Calculated properties

Crystal	Symmetry	Functional	Formation energy per atom [eV per atom]
Ag4TiGeSe2Te4	Cm, No. 8	GGA-PBEsol	-0.18
SrAg3	P63/mmc, No. 194	RPA@r2SCAN	-0.17